CoPtNi2Si4 (P21/m), +1.6% biaxial strain in the (001) plane, other dimensions held | LDA (VWN) | density of states within about 0.4 eV of the Fermi level 0.319 states/eV per atom
MoNbAl$_4$ (P2, monoclinic) | DFT-LDA | density of states within about 0.4 eV of the Fermi level 0.772 states/eV per atom
Ti$_3$MoS$_7$Se (P3m1, trigonal), uniaxial [11$\bar{2}$0] strain of +3.6% | DFT-LDA (remark: doubtful) | density of states within about 0.4 eV of the Fermi level 0.353 states/eV per atom
Ag$_3$In$_2$CoO$_6$ (C2/m, monoclinic), in the Na$_3$In$_2$CoO$_6$ lattice | DFT (PBEsol) | density of states within about 0.4 eV of the Fermi level 0.348 states/eV per atom
ordered NbS$_{0.75}$Se$_{1.25}$ (P3m1, trigonal), -3% (0001) biaxial strain | GFN1-xTB (tight binding) (remark: doubtful: the average over energy may be far from the value at the Fermi level itself, and can even change the other way) | density of states within about 0.4 eV of the Fermi level 1.032 states/eV per atom
TiVSi (R3m, rhombohedral), at 12 gigapascals | DFT-LDA | density of states within about 0.4 eV of the Fermi level 0.887 states/eV per atom
Mo$_3$CrN$_4$ (C2/m, monoclinic), at 10 gigapascals | DFT (PBEsol) | density of states within about 0.4 eV of the Fermi level 0.526 states/eV per atom | largest spin moment on one atom 0.797 μB
HfVO$_4$ (Pc, monoclinic) | DFT (PBE) | density of states within about 0.4 eV of the Fermi level 0.334 states/eV per atom | spin polarisation near the Fermi level 99.36 % | largest spin moment on one atom 0.987 μB
ordered MoSi$_{0.5}$Ge$_{1.5}$ (Pm, monoclinic), at 5 gigapascals | DFT (PBEsol) | density of states within about 0.4 eV of the Fermi level 0.129 states/eV per atom
HfNb$_7$N$_8$ (P2/m, monoclinic) | DFT (PBEsol) | density of states within about 0.4 eV of the Fermi level 0.402 states/eV per atom
Ga2SbB3As6 (P3m1) | DFT-LDA | density of states within about 0.4 eV of the Fermi level 0.378 states/eV per atom
AgCuAu$_2$Sn$_2$ (Cmcm, orthorhombic), +2.4% (001) biaxial strain | DFT (PBEsol) | density of states within about 0.4 eV of the Fermi level 0.341 states/eV per atom | mean in-plane stress, positive in tension 3.324 GPa
iron metagermanate (FeGeO$_3$) (C2/c, monoclinic), +1.5% (001) biaxial strain | DFT (PBE) | density of states within about 0.4 eV of the Fermi level 0.164 states/eV per atom | spin polarisation near the Fermi level -97.11 % | largest spin moment on one atom 3.344 μB | energy relative to the unstrained cell 1.767 meV/atom | mean in-plane stress, positive in tension 1.513 GPa
ordered Hf$_{0.125}$Zr$_{0.75}$Ti$_{0.125}$N (P2/m, monoclinic), uniaxial [010] strain of +1.5% | DFT (PBE) | density of states within about 0.4 eV of the Fermi level 0.344 states/eV per atom
TaWSe2Te2 (P3m1), +1.5% biaxial strain in the (0001) plane | DFT (PBE) (remark: doubtful) | density of states within about 0.4 eV of the Fermi level 0.439 states/eV per atom
Ba3TaTi2O9 (P4/mmm), -4.5% uniaxial strain along [100] | DFT (PBEsol) (remark: doubtful) | density of states within about 0.4 eV of the Fermi level 0.191 states/eV per atom
ordered TiSnS$_{2.5}$Te$_{1.5}$ (Pm, monoclinic), -2.4% (001) biaxial strain | PBE+D3(BJ) | density of states within about 0.4 eV of the Fermi level 0.370 states/eV per atom | energy relative to the unstrained cell 10.80 meV/atom | mean in-plane stress, positive in tension -2.998 GPa
ZrPt3Se5Te3 (P3m1), +1% biaxial strain in the (0001) plane | PBE+D3(BJ) | density of states within about 0.4 eV of the Fermi level 0.338 states/eV per atom | energy relative to the unstrained cell 2.135 meV/atom | mean in-plane stress, positive in tension 1.487 GPa
Ta3NbS8 (Pmm2), +1% biaxial strain in the (010) plane | DFT (PBEsol) (remark: doubtful) | density of states within about 0.4 eV of the Fermi level 0.631 states/eV per atom
Fe$_3$CoPt$_3$Ni$_5$ (Pmm2, orthorhombic) | DFT (r2SCAN) | density of states within about 0.4 eV of the Fermi level 0.578 states/eV per atom | spin polarisation near the Fermi level -50.54 % | largest spin moment on one atom 3.256 μB
PtNi2GeSi2 (Pmm2), at 4 GPa | DFT (PBEsol) | density of states within about 0.4 eV of the Fermi level 0.267 states/eV per atom
Al$_3$B$_5$As$_8$ (Cm, monoclinic), +1% (010) biaxial strain | r2SCAN+D4 | density of states within about 0.4 eV of the Fermi level 0.080 states/eV per atom
Ca3MnReS7 (I4mm) | revPBE | density of states within about 0.4 eV of the Fermi level 0.427 states/eV per atom | spin polarisation near the Fermi level 23.20 % | largest spin moment on one atom 3.261 μB
Ge$_2$Au$_2$Te$_5$ (P3m1, trigonal), ordering with P3m1 symmetry, 14% of pairs unlike | DFT (PBEsol) | density of states within about 0.4 eV of the Fermi level 0.418 states/eV per atom | energy relative to the P-3m1 order with 29% unlike pairs -10.26 meV/atom
La2Pd4Ga3Al3 (P6/mmm) | DFT (PBE) | density of states within about 0.4 eV of the Fermi level 0.442 states/eV per atom
iron(II) selenide (FeSe) (Cmme, orthorhombic), +1.2% (001) biaxial strain | rev-vdW-DF2 | density of states within about 0.4 eV of the Fermi level 0.652 states/eV per atom | largest spin moment on one atom 1.424 μB | energy relative to the unstrained cell 1.639 meV/atom | mean in-plane stress, positive in tension 1.201 GPa
ordered Sn$_{0.25}$Si$_{1.25}$Ge$_{0.5}$C (P3m1, trigonal), -1.5% (10$\bar{1}$0) biaxial strain | PBE+D3(BJ) | density of states within about 0.4 eV of the Fermi level 0.144 states/eV per atom
MoNbTi2O8 (C2/m), at 8 GPa | optB88-vdW | density of states within about 0.4 eV of the Fermi level 0.420 states/eV per atom | spin polarisation near the Fermi level 21.13 % | largest spin moment on one atom 1.147 μB
Zr3Nb2O10 (C2/m), -2.4% uniaxial strain along [100] | DFT (PBEsol) (remark: doubtful: the average over energy may be far from the value at the Fermi level itself, and can even change the other way) | density of states within about 0.4 eV of the Fermi level 0.482 states/eV per atom
CrMoN2 (P3m1), P3m1 order with 19% unlike pairs | DFT (r2SCAN) | density of states within about 0.4 eV of the Fermi level 0.602 states/eV per atom
KCo$_2$Zn$_9$ (P6/mmm, hexagonal), at 9 gigapascals | DFT-LDA | density of states within about 0.4 eV of the Fermi level 0.655 states/eV per atom
CoNi$_4$Si$_{10}$ (C2/m, monoclinic), +0.5% (001) biaxial strain | DFT (PBEsol) | density of states within about 0.4 eV of the Fermi level 0.222 states/eV per atom | energy relative to the unstrained cell 0.362 meV/atom | mean in-plane stress, positive in tension 1.121 GPa